First-principles data

Calculations on Nb₃Zr (space group Immm) with r2SCAN meta-GGA yield an enthalpy of formation of 0.07 eV/atom.

With r2SCAN meta-GGA, we obtain for PdPt₅Rh₄ (space group P4/mmm) an enthalpy of formation of -0.03 eV/atom.